Formula  Symmetry  Case  Theory  Remark  Result
NaAgBaMnV2O8  P3m1  -  PET-OMat-S (machine-learned potential)  without LO-TO splitting  highest zone-center phonon frequency 861 cm-1
Ag3PS4  Pmn21  +4.5% shear strain between [001] and [010]  DFT (r2SCAN)  -  hole mass (harmonic mean over directions) 0.946 m_e; energy relative to the unstrained cell 1.601 meV/atom; shear stress 0.524 GPa
MgCu2GeSe4  I-4  -  DFT (r2SCAN)  -  volume 22.6 Å³/atom
InGa3Al4N8  P3m1  at 3 GPa  hybrid DFT (HSE06)  -  change in volume -1.359 %